First-principles data

double perovskite Sr$_{2}$GdRuO$_{6}$
functional: HSE06
HSE06 band gap reduction on ferromagnetic spin alignment: 0.13 eV
HSE06 band gap E$_{g}$ for ferromagnetic ordering: 2.27 eV

Ba2LaRuO6 [C2/m]
functional: HSE06
HSE06 band gap reduction on ferromagnetic spin alignment: 0.19 eV
HSE06 band gap E$_{g}$ for ferromagnetic ordering: 2.23 eV

glaserite-type Rb$_{3}$NaRu$_{2}$O$_{8}$
functional: HSE06
HSE06 band gap reduction on ferromagnetic spin alignment: 0.17 eV
HSE06 band gap E$_{g}$ for ferromagnetic ordering: 2.44 eV

BiMn$_{2}$O$_{2}$(AsO$_{4}$) [Pnma, #62]
functional: HSE06
HSE06 band gap reduction on ferromagnetic spin alignment: 0.45 eV
HSE06 band gap E$_{g}$ for ferromagnetic ordering: 2.67 eV